| Formula | Symmetry | System | Method | Remark | Result |
|---|---|---|---|---|---|
| amorphous HfO2 surface with an OH density of 6.7 nm⁻² | - | reaction [C5H7O2]* + HfCp(NMe2)3 → NMe2* + [C5H7O2]Hf(C5H5)(NMe2)2* (HfCp(NMe2)3 = (cyclopentadienyl)tris(dimethylamido)hafnium) at a full inhibitor layer of acetylacetone (enol) (bound by Hacac + OH* → C5H7O2* + H2O; 3.3 per nm²), 1.19 nm² cell | rev-vdW-DF2//r2SCAN+rVV10 | not checked against measurements; one patch of a glass that a learned potential made | adsorbed-product state energy with respect to the isolated reactants 0.56 eV |
| vacuum-separated ZrO2 (100) slab containing 6 cation layers and constructed from the monoclinic structure (space group P21/c) | - | at +3% biaxial strain, bare | HSE06 on r2SCAN+rVV10 geometries | not checked against measurements; the k-mesh can miss a band edge | IP (average of both sides) 8.30 eV; E_vac − E_CBM averaged over both faces 3.39 eV; theoretical band gap (counting any surface states) 4.9 eV |
| dissociation of gaseous SnCl3(NCO) into SnCl3 and NCO | - | - | r2SCAN-D4//ωB97X-D3(BJ) | not checked against measurements | bond dissociation energy at 0 K 3.29 eV |
| the aqueous cleavage of the P-O bond of PO(OH)2-OSi(OH)3 (a cluster model of phosphosilicate glass) by water (helped by H3PO4) | - | 3 further explicit waters, etchant at 1 mol/L, associative path | PBE0-D3(BJ)/SMD//B3LYP-D4 | this method missed its lab check | reactant-complex free energy at 25 °C, referenced to the free reactants -17.5 kJ/mol; Gibbs free energy of the first transition state (P-O bond formation and 2 H transfers) relative to the separated reactants at 25 °C 90.0 kJ/mol; ΔG(separated reactants → intermediate adduct) at 25 °C 77.2 kJ/mol; Gibbs energy change from the separated reactants to transition state 2 (P–O bond scission accompanied by 2 hydrogen transfers) at 25 °C 91.0 kJ/mol; Gibbs free energy of the product complex relative to the separated reactants at 25 °C -21.2 kJ/mol |
| atomic H adsorbed on Ru(0001) precovered with 1.9 PhEt per nm² | - | 1.59 nm² cell, PhEt: ethylbenzene | rev-vdW-DF2 | - | total net Bader charge summed over the adsorbate atoms -0.28 e; work function change upon adsorption, ΔΦ 0.06 eV; highest adsorbate normal-mode frequency (harmonic approximation) 1127 cm^-1 |
| (2×1)-reconstructed Si(100) carrying one H on every dimer atom | - | etch step (*Si)2(*SiH)GeF + HF(g) + H2O(g) → (*Si)2GeF2 + *SiH2 + H2O(g) (HF breaking the Ge-Si dimer bond, with H2O as the proton's relay; Ge in place of the reacting Si atom), 1.18 nm² cell | rev-vdW-DF2//r2SCAN+rVV10 | r2SCAN+rVV10 missed its lab check on barriers | activation energy from the adsorbed state 1.49 eV; relative energy of the transition state, with the separated reactants as zero 0.60 eV; reverse barrier from the adsorbed products 1.50 eV |
| elementary step SiI3N(C(CH3)(NCH3))(CH3)* → SiI3* + Me-amd* over Si-terminated IrSi(011) in the b < a < c setting | - | Me-amd: N,N'-dimethylacetamidinate | r2SCAN+rVV10//rev-vdW-DF2 | the same calculation in rev-vdW-DF2 missed its lab check; the path may rise further; a lower path, on which other bonds change too, may exist; only an estimate, as no saddle converged; further bonds break past the saddle | transition-state level on the energy profile, with the gas-phase reactant as zero -1.22 eV |
| amorphous InGaZnO4 | - | Ga atom (bonded to 4 O; 3.02 Å from the defect) at an O vacancy holding one H (charge -1; as H on metal; the missing O was bonded to 1 Ga and 2 Zn; nearest metals Zn at 1.9 Å, Ga at 2.0 Å, Zn at 2.1 Å, Ga at 2.6 Å and Zn at 2.9 Å) | DFT-r2SCAN | not checked against measurements; a learned potential made the glass; metals trap two of the electrons, and in HSE06 such forms are almost never as stable as charge +1; includes a lasting rearrangement of the glass; without the cell's charged background, about 0.2 eV higher per unit of positive charge; with the core hole its sign may differ | initial-state Ga 1s core-level binding energy shift relative to the Ga average in the defect-free film -0.12 eV; initial-state Ga 1s core-level binding energy shift relative to the same atom in the defect-free structure 0.05 eV |
| wurtzite GaN with substitutional Mg (2.08% of cations) and substitutional O (2.08% of anions) | - | stress-free, one quasi-random Ga47MgN47O cell | DFT (LDA) | not checked against measurements | a 3.156 Å; c 5.142 Å |
| amorphous SiO2 surface with an OH density of 4.1 nm⁻² | - | reaction O-H* + AlMe2(OiPr) → O-AlMe2* + iPrOH (AlMe2(OiPr) = isopropoxodimethylaluminium) at a full inhibitor layer of (dimethylamino)trimethylsilane (bound by SiMe3(NMe2) + H* → SiC3H9* + C2H7N; 2.8 per nm²), less one molecule per cell,, 1.45 nm² cell, gas at 10 Pa | transition-state theory on rev-vdW-DF2//r2SCAN+rVV10 | not checked against measurements; from a constrained structure, not a true saddle; one patch of a glass that a learned potential made; the slab has a lower form; the true top may be higher; with estimated vibrations | log₁₀ of the net reaction rate per surface site (s⁻¹) at 150 °C, side reactions ignored 2.9; log₁₀ of the net reaction rate per surface site (s⁻¹) at 250 °C, side reactions ignored 1.8; log₁₀ of the net reaction rate per surface site (s⁻¹) at 350 °C, side reactions ignored 1.1 |
| fcc Cu Σ17(410)[001] STGB with a solute S atom | - | one solute atom per 0.79 nm² | RPBE | only its sign in r2SCAN was checked against measurements | effect of solute on work of separation, per solute atom, Rice-Wang (positive = cohesion-enhancing, negative = embrittling), ground-state solute site on either fracture surface -1.63 eV |
| amorphous Si3N4 with 4.3 NH2 and 4.3 NH per nm², carrying the product of Ru(dmbd)(CO)3 → Ru(dmbd)(CO)2* + CO | - | reaction Ru(dmbd)(CO)2* + H2 → Ru(dmbd)(CO)(H2)* + CO (with the co-reactant's H-H bond parted), 1.16 nm² cell | r2SCAN+rVV10 | its edge-sharing tetrahedra may be unusually reactive; one patch of a glass that a learned potential made; the slab has a lower form | final-state (FS) bond length of the new Ru–H bond 1.63 Å |
| reaction MoCp(CO)2(NO)* → Mo(cyclo[CCHCHCHCH])(CO)2(NO)* + H* on Mo(110) precovered with 1.1 (Cp) per nm² | - | 1.75 nm² cell | RPBE//rev-vdW-DF2 | it may split as it lands; the barrier may be too high, as the path starts above the reactants' lowest state | activation barrier relative to the adsorbed reactant 2.42 eV |
| monoclinic gallium(III) oxide | - | In_Ga, charge 0, on the Ga site with 6 O at 1.94 to 2.07 Å, atom: Ga with 6 O at 1.95 to 2.07 Å, 4.6 Å from the defect | PBEsol ΔSCF on r2SCAN geometries | such values missed their lab check, which had only other elements | Ga 2p XPS chemical shift vs. the equivalent site in the defect-free crystal 0.05 eV; Ga 2p binding energy minus its site-averaged value in the defect-free lattice -0.02 eV |
| gaseous isopropanol (iPrOH) | - | C atom (bonded to H, O and 2 C), isolated molecule | r2SCAN ΔSCF on r2SCAN+rVV10 geometries | - | C 1s XPS binding energy on the vacuum scale with single-line experimental calibration 292.25 eV; C 1s core-level shift with respect to C bound to 4 H atoms in gaseous CH4 1.41 eV; initial-state contribution to the C 1s core-level shift relative to C bonded to 4 H in gas-phase CH4 2.02 eV; screening contribution to the C 1s binding energy shift with respect to C bound to 4 H atoms in gaseous CH4 -0.61 eV |
| an isolated pair of neutral Na and Ga atoms | - | lowest electronic state found, the interaction energy over the bare nuclei's repulsion | scalar-relativistic r2SCAN | not checked against measurements | screening function Φ(R = 0.15 Å) 0.347; screening function Φ(R = 0.2 Å) 0.266; screening function Φ(R = 0.25 Å) 0.212; screening function Φ(R = 0.3 Å) 0.167; screening function Φ(R = 0.35 Å) 0.132; screening function Φ(R = 0.4 Å) 0.105 |
| gas-phase ion-pair dissociation e⁻ + SiOFBr → SiOF⁺ + Br⁻ + e⁻ | - | - | r2SCAN-D4//ωB97X-D3(BJ) | not checked against measurements | 0 K thermochemical limit for the reaction 10.53 eV |
| the gas-phase dissociative ionization e⁻ + BHF2 → BHF⁺ + F + 2 e⁻ | - | - | CCSD(T)//ωB97X-D3(BJ) | not checked against measurements | 0 K thermochemical limit for the reaction 15.32 eV |
| amorphous In-Ga-Zn oxide (In:Ga:Zn = 1:3:2) | - | O atom (bonded to 1 Ga and 3 Zn; 3.62 Å from the defect) at an O vacancy holding one H (charge -1; as H on metal; the missing O was bonded to 1 In, 1 Ga and 2 Zn; nearest metals Ga at 1.5 Å, Zn at 1.9 Å, Zn at 2.6 Å, In at 2.7 Å and Ga at 3.6 Å) | HSE06 on r2SCAN geometries | such values missed their lab check; a learned potential made the glass; it may ionize in a larger cell; metals trap two of the electrons, and in HSE06 such forms are almost never as stable as charge +1; the sign means little, as η is near 1 | oxygen-17 quadrupolar coupling C_Q -2.13 MHz |
| H/Ge(100)-(2×1) with H-Ge-Ge-H dimers | - | etch step (*Ge)2(*GeH)GeH + NH3(g) → (*Ge)2GeH(NH2) + *GeH2 (NH3 breaking the Ge-Ge dimer bond), 1.28 nm² cell | HSE06-D3(BJ)//r2SCAN+rVV10 | r2SCAN+rVV10 missed its lab check on barriers | activation energy from the adsorbed state 1.05 eV; transition-state energy minus the sum of the isolated reactant energies 0.84 eV; Ea (reverse) 0.50 eV; effective activation energy Ea,eff (greatest rise from any state to any later state) 1.05 eV |
| gas-phase reaction Pd(tfac)2 → Pd(tfac) + tfac | - | tfac: trifluoroacetylacetonato | PBE0-D3(BJ) | not checked against measurements | bond dissociation enthalpy, ΔH_298 335.3 kJ/mol; ΔS_rxn at 298 K and 1 bar 237 J/(mol K) |
| Al7BN8 | Cm | Zn on Al's site, an ordered alloy, on the 4b site with 4 N neighbours at a mean 1.90 Å | G0W0@r2SCAN + r2SCAN relaxation energies | the host's gap may be too narrow; not converged with the cell's size; not checked against measurements | (+2/-1) transition level above the valence band 1.37 eV |
| monoclinic (P21/c) HfO2 with Sc on 3.12% of the cation sites and Ta on 3.12% of the cation sites | - | stress-free, one quasi-random Hf30ScTaO64 cell | r2SCAN+rVV10 | - | mean net Bader charge of Sc 2.13 e; mean net Bader charge of Hf 2.72 e; mean net Bader charge of Ta 3.04 e; mean net Bader charge of O -1.36 e |
| adsorbed CHCCHCHC on Al-terminated θ-CuAl2(001) | - | - | RPBE//rev-vdW-DF2 | the same calculation in rev-vdW-DF2 missed its lab check | formation energy relative to CH4(g) and H2(g) 6.94 eV |